Simulation summary

According to SevenNet-l3i5+D3(BJ) (machine-learned potential), tetragonal ZrO$_{2}$ has an elastic constant C$_{44}$ of 25.25 GPa, a Poisson's ratio (Hill) of 0.339, a v$_{L}$ (polycrystal) of 6.537 km s⁻¹, a v$_{t}$ (polycrystal) of 3.227 km s⁻¹ and a Debye temperature (elastic) of 478.1 K. Measurements on it find a Poisson's ratio of 0.31 (tetragonal, TZP ceramic). Measurements on ZrO2 (phase not stated) find a longitudinal speed of sound of 7020 m/s (ceramic, sample density 5.70 g/cm3) and a transverse speed of sound of 3660 m/s (ceramic, sample density 5.70 g/cm3).
According to DFT (PBE), NbFePb$_{2}$O$_{6}$ (P4/mmm, #123) ((001) in-plane biaxial strain of +2.4%, no out-of-plane cell relaxation) (remark: not the ground state) has a spin polarization near the Fermi level of -45.78 %, a maximum spin magnetic moment on a single atom of 3.638 Bohr magnetons and a mean biaxial stress (tension positive) of 7.786 GPa. Experimentally, unstrained PbFe0.5Nb0.5O3 (alloy, rhombohedral perovskite, R3) has an ordered moment of 2.55 μB (polycrystal, for Fe, 4.2 K, neutron diffraction).
According to PBE+U, Ta$_{2}$HfCoO$_{8}$ (P2, #3) has a formation energy of -3.19 eV/atom.
At the DFT (PBEsol) level, AlIn$_{2}$As$_{2}$Sb (Imm2, #44) (-3% uniaxial deformation along [001], cell otherwise fixed) shows a strain-induced change in total energy of 6.222 meV per atom and a uniaxial tensile stress (negative in compression) of -2.374 GPa.